Simulation summary

Within DFT (PBEsol), interstitial B at the Σ3 (112)[1-10] symmetric tilt grain boundary in fluorite CoSi2 (one solute atom per 1.04 nm²) (remark: not checked against measurements) is found to have a most negative segregation energy from an interstitial site in bulk CoSi₂ (negative if segregation is favoured) of -1.51 eV.